Simulation summary

Calculations on rhombohedral AlGaO3 (R3c, rhombohedral) with PBEsol+D3(BJ) (remark: doubtful: it includes the strain energy of another functional's geometry) yield an energy of mixing from Al2O3 and Ga2O3 in the R-3c structure of 4.000 meV/atom.